| crystal | space group | case | functional | remark | largest spin moment on one atom [μB] | experimental value |
|---|---|---|---|---|---|---|
| CaV4O8 | R-3m | - | PBEsol | - | 0.962 | - |
| In2VCS | P-6m2 | - | HSE06 | - | 1.475 | - |
| KCu2NiF7 | C2/c | - | PBE+U | - | 1.840 | - |
| Ta2Ni3Si | P63/mmc | - | PBE | - | 0.000 | - |
| MnCuV2O7 | C2 | - | PBE | - | 3.100 | - |
| α′-NaV2O5 | - | - | r2SCAN | - | 0.581 | - |
| CaNi4Si | P6/mmm | - | PBE | - | 0.000 | - |
| Ba2TiMnO6 | Fm-3m | - | PBEsol+U | not the ground state | 2.786 | - |
| Bi2FeAlO6 | R3 | -1.5% uniaxial strain along [0001] | HSEsol | not the ground state | 4.185 | - |
| Gd2O2Te | I4/mmm | - | PBE | - | 6.766 | - |
| MnFeF4 | Cmmm | - | LDA | - | 4.370 | - |
| CsCrP2Se7 | C2 | at 2 GPa | r2SCAN | - | 2.797 | - |
| LiFeAs2O7 | C2 | - | r2SCAN | - | 4.170 | ordered moment = 4.28 μB (for Fe, incommensurate spiral structure, neutron powder diffraction) |
| Ba2TiCrO6 | P3m1 | - | r2SCAN | - | 2.420 | - |
| BaCr2F8 | I422 | - | r2SCAN | - | 2.900 | - |
| CrIn2O4 | Fd-3m | - | LDA | not the ground state | 3.305 | - |